Within HSE06 hybrid DFT, Au substituting for Pt (site 1 of 4) in Pt2Ag (P3) (1 in 24) is found to have a substitutional energy of 0.09 eV.

Within r2SCAN meta-GGA, a Te dopant on a Se site (next to 2 Ba, 1 Ca and 3 Sr) in BaSr2CaSe4 (P2/m) (site fraction 1/16) is found to have a substitutional energy of 0.90 eV.

A Na dopant on a Nb site (site 1 of 2) in niobium trisulphide-I (P-1) (site fraction 1/8) was studied in rVV10, where its substitutional energy equals 1.56 eV.

Within DFT-LDA, a Ge dopant on an Al site (next to 4 Al, 2 Ir and 6 Pt) in IrPt2Al3 (Fmmm) (site fraction 1/12) (remark: doubtful: it includes the strain energy of another functional's geometry) is found to have a substitutional energy of 1.98 eV.

An Ag dopant on an Au site (next to 5 Au, 4 Sc and 1 V) in ScVAu4 (P4/mmm) (site fraction 1/16) was studied in PET-OMat-S (machine-learned potential), where its substitutional energy equals 0.66 eV.

A Ga dopant on a B site (9-fold site) in Ba2Pd5B4 (C2/m) (site fraction 1/12) was studied in r2SCAN meta-GGA, where its substitutional energy equals 0.80 eV.

Within HSE06 hybrid DFT, a Pt dopant on an Au site in LaAuZn2Ge (I4mm) (site fraction 1/5) is found to have a substitutional energy of -0.86 eV.

Within PET-MAD-S 1.6 (machine-learned potential), an Al dopant on a Sn site in La9ScSn2 (P4/mmm) (site fraction 1/4) (remark: doubtful: it relaxed to a cell whose proportions differ from the given one's by over 8%) is found to have a substitutional energy of 1.11 eV.